Simulation summary

We ran HSE06 hybrid DFT on a C dangling bond (backed by three Si, a C adatom over a second-layer C) with added OH near the interface of SiO2 on the polar faces of 4H-SiC (0.4 Å into the a-SiO2 from interface 1, (0001) Si face of 4H-SiC in contact with SiO2) (remark: one site in one model; the defect moves or rebonds away from this site; its depth differs with its charge) and found that its total spin moment in charge state +1 is 1 μ_B and its Hirshfeld spin on the main spin-bearing atom, Si, q = +1 is 0.25 μ_B. We ran G0W0@ωB97X-D3(BJ)//ωB97X-D3(BJ) on gaseous SiF2(OiPr) (name: difluoro(isopropoxo)silicon) (remark: not checked against measurements) and found that its ionisation energy of occupied level 25, counted from the highest, degenerate levels grouped is 37.8 eV. We ran HSE06 on r²SCAN+rVV10 geometries on tin substituting for zinc at the 180-degree domain wall on (21-30) in wurtzite ZnO (IDB* model, kink interval 2½ cells, step mechanism: kink motion, charge: +2, wall area per defect: 89 Å²) (remark: not checked against measurements; uncorrected for its images' field, which can attract the wall) and found that its easier-direction activation barrier for a domain-wall step across the defect is 0.156 eV, its barrier to the wall stepping through the defect in the less favourable direction is 0.160 eV, its overall activation energy for the domain wall to cross the defect, easier direction is 0.765 eV and its ΔE_barrier for the DW to pass the defect, overall, harder direction is 0.784 eV. When a vacancy–hydrogen defect pair (v_C–H_i) in carbon (Fd-3m) (spin-polarized, total moment 1 μB at charge state 0 and 2 μB at charge state -1) is calculated with HISS (remark: may be a broken-symmetry spin state), the mass-weighted structural difference ΔQ = (Σ m_i ΔR_i²)^½ between charge states 0 and -1 is 0.39 amu^½ Å and the maximum displacement of any atom between the q = 0 and q = -1 geometries is 0.06 Å. When a C atom (bonded to 3 H and C; C-C 1.51 Å) of intact adsorbed (3-aminopropyl)triethoxysilane on bare Ru(0001) (coverage 0.63 per nm²) is calculated with PBEsol ΔSCF on r²SCAN+rVV10 geometries (remark: its lab check passed, but had no case like this; a charge-transfer final state, so the main line may lie higher), the C 1s binding energy (referenced to the Fermi level, calibrated to one measured line) is 286.48 eV. We ran GGA-PBEsol on the band of the Si-O stretch of O bonded to Hf and Si (one mode per cell) at the reacting site before the step O-Hf(C5H5)(OH)2* + H2O → O-Hf(OH)3* + CpH (earlier: HfCp(NMe2)3 binds at O-H and loses NMe2 as HNMe2, then H2O replaces the grafted group's NMe2 with OH, releasing HNMe2 (twice)) on low-cristobalite SiO2(101) (single-silanol coverage: 4.9 nm⁻²) (lateral cell size 1.6 nm²) (remark: such values missed their lab check in r2SCAN+rVV10) and found that its harmonic vibrational frequency is 1041 cm-1. We ran optB88-vdW on rev-vdW-DF2 geometries on an ordered monolayer of the sulfonic acid C10H5F17O3S (R-SO3H → RSO3* + H*, R = 1H,1H,2H,2H-perfluorodecyl, H* on a surface anion) on bare wurtzite ZnO(10-10) (grafting density 1.99 molecules/nm², 1 per simulation cell) (remark: this kind of calculation missed its lab check; such changes were mostly too negative) and found that its WF shift vs. uncoated substrate (flat-band vacuum-level step) is 0.81 eV. We ran r2SCAN meta-GGA on an O atom (bonded to 2 In and 1 Ga; 3.70 Å from the defect) at an O vacancy holding one H (charge +1; as H on metal; the missing O was bonded to 1 In, 1 Ga and 1 Zn; nearest metals Ga at 1.7 Å, In at 2.3 Å, Zn at 2.4 Å, In at 3.3 Å and Zn at 3.3 Å) in amorphous In-Ga-Zn oxide (In:Ga:Zn = 2:1:2) (remark: not checked against measurements; a learned potential made the glass; without the cell's charged background, about 0.2 eV higher per unit of positive charge; with the core hole its sign may differ) and found that its initial-state O 1s binding energy relative to the average for oxygen in the defect-free film is -0.32 eV and its O 1s binding energy shift in the initial-state approximation, relative to the same atom without the defect is -0.08 eV. We ran GGA-PBEsol on the band of the O-H stretch of OH bonded to two Hf (4 modes per cell) on hydroxylated monoclinic HfO2(001), with 7.6 bridging OH per nm² (1.1 nm² cell) (remark: such values missed their lab check in r2SCAN+rVV10) and found that its harmonic freq. (intensity-weighted avg.) is 3712 cm-1. When near-interface Al_In plus F in an a-HfO2/a-In2O3 stack (3.0 Å from interface 1 on the amorphous In2O3 side) is calculated with HSE06 hybrid DFT (remark: one site in one model; not checked against measurements), the F binding energy at fixed charge state q = +1 (free-atom reference, positive = bound) is 3.83 eV, the F binding energy at fixed charge state q = 0 (free-atom reference, positive = bound) is 2.96 eV, the E_bind of F (isolated-atom reference, positive = stable against loss of the atom), E_F at the amorphous In2O3 VBM is 1.63 eV and the energy released on binding a free F atom, with the Fermi level at mid-gap of amorphous In2O3 is 2.65 eV. We ran GGA-PBEsol on the band of the symmetric C-H stretch of CH3 bonded to N (the higher in wavenumber of 2 such; one mode per cell) at the reacting site after the step N-H* + Hf(NMe2)4 → N-Hf(NMe2)3* + HNMe2 on amorphous Si3N4 slab bearing 4.3 NH2 and 4.3 NH per square nanometer of surface (lateral cell size 1.2 nm²) (remark: not checked against measurements; one small patch, and a learned potential made the glass; the product may have lower forms; rough, from few k-points) and found that its per-cell infrared absorption intensity summed over x and y in the surface plane is 0.3 km/mol. We ran r²SCAN with half a core hole on an O atom (neighbours Ga at 1.91 Å (which has 5 O), In at 2.05 Å (5 O), In at 2.05 Å (5 O)) in amorphous In-Ga-Zn oxide (In:Ga:Zn = 2:3:1) (defect-free, quenched sample 4, 1 eV broadening, energy scale calibrated to ZnO's measured peak) (remark: not checked against measurements; a learned potential made the glass) and found that its X-ray absorption cross-section σ at O K-edge peak 1 of 3 is 0.90 Mb, its O K-edge absorption cross section at the 2nd of 3 peaks is 1.39 Mb and its maximum cross-section of the 3rd of 3 peaks in the O K-edge absorption spectrum is 0.41 Mb. When an O atom (bonded to 1 Ga and 3 Zn; 3.09 Å from the defect) (the lower in coupling of 2 such) at an O vacancy (charge 0; the missing O was bonded to 1 Ga and 3 Zn; nearest metals Zn at 1.4 Å, Ga at 1.6 Å, Zn at 2.4 Å, Zn at 2.6 Å and Zn at 3.3 Å) in amorphous In-Ga-Zn oxide (In:Ga:Zn = 1:3:6) is calculated with r2SCAN meta-GGA (remark: such values missed their lab check; a learned potential made the glass; includes a lasting rearrangement of the glass), the ¹⁷O QCC (C_Q) is -1.91 MHz and the electric-field-gradient (EFG) asymmetry η is 0.13. When N on O's site with added H near the interface of amorphous Al2O3 on β-Ga2O3(-201) (3.3 Å deep, β-Ga2O3 side of interface 1) is calculated with HISS (remark: one site in one model; a metastable level in HSE06; the passivant doesn't stay bonded at the defect; its depth differs with its charge; the same calculation in HSE06 missed its lab check), the (+4/+3) charge transition level above the VBM of β-Ga2O3 is 1.74 eV. When a Ga atom (bonded to 4 O; 2.94 Å from the defect) at interstitial H (charge -1; as a hydroxyl; nearest metals Ga at 2.5 Å, In at 2.5 Å, In at 2.9 Å, In at 2.9 Å and Ga at 2.9 Å) in non-crystalline In-Ga oxide of metal composition In:Ga = 2:1 is calculated with r2SCAN meta-GGA (remark: not checked against measurements; a learned potential made the glass; metals trap two of the electrons, and in HSE06 such forms are almost never as stable as charge +1; includes a lasting rearrangement of the glass; without the cell's charged background, about 0.2 eV higher per unit of positive charge; with the core hole its sign may differ), the initial-state Ga 1s binding energy relative to the average for gallium in the defect-free film is 0.08 eV and the Ga 1s binding energy shift in the initial-state approximation, relative to the same atom without the defect is 0.17 eV. When an In atom (neighbours O at 2.04, 2.13, 2.13, 2.17 and 2.17 Å; nearest metal Zn at 3.01 Å; 4.26 Å from the defect) at an O vacancy with one H 2.6 Å away (charge 0; as H on metal; the missing O was bonded to 1 Ga and 3 Zn; the metals nearest to the vacant site are Ga at 2.0 Å, Zn at 2.3 Å, Zn at 2.6 Å, Zn at 2.8 Å and Zn at 3.3 Å) in low-density amorphous InGaZnO4 (5.53 g/cm³) is calculated with HSE06 on r²SCAN geometries (remark: not checked against measurements; a learned potential made the glass; the structure isn't a minimum in HSE06; it may ionize in a larger cell; this method's Ga and In couplings were 30 to 70% too small in two measured radicals; the isotropic part lacks core polarization; this form is never the stable one in HSE06), the A_iso(¹¹⁵In) is 281 MHz, the ¹¹⁵In HFCC (smallest-magnitude principal component) is 278 MHz, the principal ¹¹⁵In hyperfine coupling constant of intermediate magnitude is 279 MHz and the principal ¹¹⁵In hyperfine coupling constant of greatest magnitude is 287 MHz. When an In atom (with a share of the trapped electrons; neighbours O at 2.10, 2.20, 2.27, 2.40 and 2.53 Å; nearest metal In at 3.00 Å; 1.9 Å from the defect) at an O vacancy (charge 0; the missing O was bonded to 3 In and 1 Ga; nearest metals In at 1.9 Å, In at 2.1 Å, In at 2.4 Å, Ga at 2.4 Å and Ga at 3.7 Å) in amorphous phase of In-Ga-Zn-O with 3:2:1 cation stoichiometry is calculated with HSE06 on r²SCAN geometries (remark: such values missed their lab check, which had only other elements; a learned potential made the glass; it may ionize in a larger cell; the sign means little, as η is near 1), the ¹¹⁵In nuclear quadrupole coupling constant (C_Q) is 345 MHz and the electric-field-gradient (EFG) asymmetry η is 0.91. We ran HISS on a selenium–chlorine defect pair (Se_Si–Cl_i) in diamond cubic silicon (spin-polarized, total moment 0 μB at charge state +1 and 1 μB at charge state 0) (remark: it has rearranged away from the named sites; depends on the cell's size; such values missed their lab check) and found that its vertical photoionisation energy for electron release from charge state 0 is 0.08 eV, its E_em for hole capture at q = 0 (vertical, if radiative) is 1.35 eV and its vertical optical ionization energy, hole to the valence band, initial charge state +1 is 1.38 eV. When Al3Sc (Pm-3m) (L12 structure, in shear on (001) along [100], other stresses relaxed) is calculated with GGA-PBEsol (remark: past the first instability in r2SCAN), the true shear stress at a shear strain of 24.5% is 10.2 GPa, the true shear stress at a shear strain of 28% is 10.6 GPa and the true shear stress at a shear strain of 28.9% is 10.6 GPa. When a gallium–silicon defect pair (Ga_In–Si_In) in bixbyite indium oxide (net charge +1, at the In lattice position having 6 O atoms 2.13 to 2.23 Å away) is calculated with r2SCAN meta-GGA, the net Bader charge of one oxygen atom located 1.3 Å from the centre of the defect is -1.49 e, the net Bader charge of one oxygen atom located 1.5 Å from the centre of the defect is -1.28 e, the net Bader charge of one oxygen atom located 2.3 Å from the centre of the defect is -1.50 e, the net Bader charge of one oxygen atom located 2.5 Å from the centre of the defect is -1.50 e, the net Bader charge of one oxygen atom located 2.7 Å from the centre of the defect is -1.29 e and the net Bader charge of one oxygen atom located 2.8 Å from the centre of the defect is -1.29 e. When H in place of one Mo atom in the top plane of the Mo(110) surface (H sits at the side of the vacancy, whose formation is included) is calculated with RPBE on rescaled rev-vdW-DF2 geometries (remark: the same calculation in rev-vdW-DF2 missed its lab check on pure metals; metastable, as the impurity lies lower away from the site), the E_sub(H_Mo), references ½ H2 gas and solid Mo is 0.91 eV and the E_segr from a like site at 4.4 Å depth to this site (negative if exothermic) is -1.62 eV. We ran PBEsol on HSE06 geometries on a carbon–oxygen defect pair (C_N–O_N) in wurtzite aluminum nitride (charge -1, spin 1/2, about Cs symmetry, nucleus: N with 4 Al at 1.87 to 1.90 Å, 1.9 Å from the atom with the most spin, mean of 2 alike) (remark: this charge is never the stable one) and found that its ¹⁴N isotropic hyperfine coupling constant is 29.7 MHz, its ¹⁴N dipolar HFCC A_dip (A∥ = A_iso + 2A_dip) is 1.56 MHz and its Voronoi spin population of the atom is 0.046 electrons. When a carbon dopant on an oxygen site (C_O) in α-alumina (spin-polarized, total moment 1 μB at charge state +3 and 0 μB at charge state +2) is calculated with r2SCAN meta-GGA (remark: it has rearranged away from the named sites; such energies were too low in their lab check), the vertical PL energy, conduction band electron captured by the defect at q = +3 is 3.90 eV and the vertical optical ionization energy, hole to the valence band, initial charge state +3 is 3.26 eV. When N on O's site next to interstitial Li in beta-Ga2O3 (C2/m) (charge 0, on the O site with 4 Ga at 1.87 to 2.07 Å) is calculated with r2SCAN meta-GGA (remark: such values missed their lab check, which had only other elements), the initial-state ΔBE(Ga 2p) vs. defect-free crystal (single atom at r = 1.1 Å from defect center) is 0.04 eV, the initial-state ΔBE(Ga 2p) vs. defect-free crystal (single atom at r = 2.3 Å from defect center) is -0.28 eV, the initial-state ΔBE(Ga 2p) vs. defect-free crystal (single atom at r = 2.5 Å from defect center) is -0.29 eV, the initial-state ΔBE(Ga 2p) vs. defect-free crystal (single atom at r = 3.0 Å from defect center) is 0.25 eV, the initial-state ΔBE(Ga 2p) vs. defect-free crystal (single atom at r = 3.2 Å from defect center) is 0.05 eV and the initial-state ΔBE(Ga 2p) vs. defect-free crystal (single atom at r = 3.5 Å from defect center) is -0.43 eV.